First-principles data

amorphous oxide of In and Zn in the atomic ratio 2:1, Zn atom (bonded to 5 O at 1.96 to 2.33 Å), defect-free, melt-quenched sample 8 by r2SCAN with semicore states (remark: such values missed their lab check; a learned potential made the glass) → ⁶⁷Zn quadrupolar coupling constant C_Q -22.3 MHz
non-crystalline In–Ga–Zn oxide with [In]:[Ga]:[Zn] = 1:2:1, Zn atom (bonded to 5 O at 1.94 to 2.23 Å), defect-free, melt-quenched sample 5 by LAK on r2SCAN geometries (remark: such values missed their lab check; a learned potential made the glass) → ⁶⁷Zn quadrupolar coupling constant C_Q -13.8 MHz
non-crystalline In–Ga–Zn oxide with [In]:[Ga]:[Zn] = 2:3:1, Zn atom (with a share of the trapped electrons; neighbours O at 1.90, 1.96 and 2.08 Å; nearest metal Zn at 2.62 Å; 3.04 Å from the defect) at interstitial H (charge -1; as a hydroxyl; nearest metals Ga at 2.3 Å, In at 2.8 Å, In at 2.8 Å, In at 2.9 Å and Ga at 2.9 Å) by HSE06 on r2SCAN geometries (remark: such values missed their lab check; a learned potential made the glass; metals trap two of the electrons, and in HSE06 such forms are almost never as stable as charge +1; includes a lasting rearrangement of the glass) → ⁶⁷Zn quadrupolar coupling constant C_Q -16.9 MHz, quadrupole asymmetry parameter η 0.80
amorphous oxide of In and Zn in the atomic ratio 1:1, Zn atom (bonded to 4 O at 1.90 to 2.00 Å), defect-free, melt-quenched sample 6 by LAK on r2SCAN geometries (remark: such values missed their lab check; a learned potential made the glass) → ⁶⁷Zn quadrupolar coupling constant C_Q 17.9 MHz